Computed values

r2SCAN gives GaAl2P3 (Cc) a lattice contribution to the thermal conductivity at room temperature, maximized over direction (Boltzmann equation, r2SCAN functional) of 39.93 W/(m·K).
r2SCAN predicts that beta-gallium (011) has a surface energy of 0.50 J/m2. In the lab, Ga (Cmce) shows a mean surface energy of 0.77 J/m² (293 K).
r2SCAN gives NbNiSi2 (P4/nmm) a K_0 of 184 GPa.
r2SCAN predicts that the (112) surface of ScV2Al4 (I4/mmm) has a surface energy of 1.85 J/m2.